{"compound": "monoclinic HfO2", "space_group": "P2_1/c, monoclinic", "system": "vacancy-magnesium pair (V_O–Mg_Hf)", "method": "hybrid DFT (HSE06)", "total magnetic moment in charge state 0 [Bohr magnetons]": 0, "total magnetic moment in charge state -1 [Bohr magnetons]": 1, "total magnetic moment in charge state -2 [Bohr magnetons]": 0}